crystal, space group, case, method, remark, surface energy γ [J m⁻²], observed
Fe2CoNi, P4/mmm, "(110) surface, 4.1 Å film", PBE, -, 2.29, -
SnSiO4(1 0 0) surface, "Pmn21, orthorhombic", film thickness 4.5 Å, PBE, -, 1.36, -
NaGdO2, I41/amd, "(001) surface, 10.6 Å film", PBE, -, 0.63, -
NbP(1 1 0) surface, "I41md, tetragonal", film thickness 12.9 Å, WC, doubtful: it includes the strain energy of another functional's geometry, 2.47, -
TaTiGe2Si2(1 1 0) surface, "F222, orthorhombic", film thickness 8.5 Å, PBEsol, -, 2.34, -
HfGa, P-6m2, "(11-20) surface, 9.4 Å film", PBEsol, doubtful: it includes the strain energy of another functional's geometry, 1.49, -
AlFe6AsN2(1 0 0) surface, "I-42m, tetragonal", film thickness 5.2 Å, PBEsol, doubtful: it includes the strain energy of another functional's geometry, 2.09, -
TiPdAlAs, Pmn21, "(100) surface, 3.6 Å film", PBE, -, 1.13, -
ZnTe(1 1 0) surface, -, film thickness 4.3 Å, PBEsol, -, 0.29, "surface energy 0.56 J/m² ((110) face, fracture energy, fracture experiments)"
ZnPbO2(0 1 0) surface, "P21/m, monoclinic", film thickness 9.2 Å, MACE-MPA-0+D3(BJ) (machine-learned potential), "doubtful: the cells may differ in a second way, such as a distortion that only some of them made, so their differences needn't come from the stated change", 0.65, -
HfTiSi2, Pmn21, "(100) surface, 7.4 Å film", revPBE, doubtful: it includes the strain energy of another functional's geometry, 1.81, -
Co2ZrSi2, I4/mmm, "(100) surface, 5.6 Å film", PBE, doubtful: it includes the strain energy of another functional's geometry, 2.58, -
C54 TiSi2(1 0 0) surface, "Fddd, orthorhombic", film thickness 7.1 Å, PBEsol, -, 2.37, -
LuOs2Si2, I4/mmm, "(100) surface, 4.1 Å film", r2SCAN+rVV10, doubtful: it includes the strain energy of another functional's geometry, 2.75, -
B2 AlNi(1 1 0) surface, -, film thickness 10.1 Å, SevenNet-0 (machine-learned potential), -, 1.08, -
Cd2ZnTe3, Cmc21, "(110) surface, 8.8 Å film", RPBE, doubtful: it includes the strain energy of another functional's geometry, 0.15, -
TaTiSi2(11-20) surface, "R-3m, rhombohedral", film thickness 5.4 Å, rev-vdW-DF2, doubtful: it includes the strain energy of another functional's geometry, 2.13, -
Ge2STe(0 1 0) surface, "Cm, monoclinic", film thickness 4.0 Å, LDA, doubtful: it includes the strain energy of another functional's geometry, 0.36, -
MoWSi4(1 0 0) surface, "C2/m, monoclinic", film thickness 4.1 Å, PBE, -, 2.21, -
hexagonal close-packed Os(10-11) surface, -, film thickness 12.5 Å, PBEsol, doubtful: it includes the strain energy of another functional's geometry, 3.95, -
Al4P2AsSb(11-20) surface, "R3m, rhombohedral", film thickness 4.1 Å, r2SCAN+D3(BJ), doubtful: it includes the strain energy of another functional's geometry, 0.74, -
HgSiN2(11-20) surface, "P3m1, trigonal", film thickness 4.7 Å, PET-OMat-S (machine-learned potential), "doubtful: the cells may differ in a second way, such as a distortion that only some of them made, so their differences needn't come from the stated change", 0.02, -
C16 NiZr2(1 0 1) surface, "I4/mcm, tetragonal", film thickness 6.1 Å, r²SCAN, doubtful: it includes the strain energy of another functional's geometry, 1.85, -
WP, P-6m2, "(11-20) surface, 9.6 Å film", revPBE, doubtful: it includes the strain energy of another functional's geometry, 2.26, -
CuAl(11-20) surface, "R-3m, rhombohedral", film thickness 9.7 Å, PET-MAD-S 1.6 (machine-learned potential), -, 1.39, -
ilmenite TiNiO3(0001) surface, "R-3, rhombohedral", film thickness 18.1 Å, SevenNet-l3i5 (machine-learned potential), -, 1.69, -
rock-salt ScS, Fm-3m, "(110) surface, 7.3 Å film", BLYP, -, 0.81, -
NbFeCoSi, F-43m, "(110) surface, 4.1 Å film", LDA, doubtful: it includes the strain energy of another functional's geometry, 2.38, -
Cu2Pt(0 1 0) surface, "P21/m, monoclinic", film thickness 5.4 Å, MEAM (force field), -, 1.77, -
NbAlMo, P3m1, "(11-20) surface, 11.3 Å film", PET-MAD-S 1.6 (machine-learned potential), -, 2.40, -
NaCl-type CsCl(0 0 1) surface, -, film thickness 7.1 Å, r²SCAN, -, 0.11, -
K2NaAlF6, Fm-3m, "(110) surface, 8.6 Å film", r²SCAN, -, 0.60, -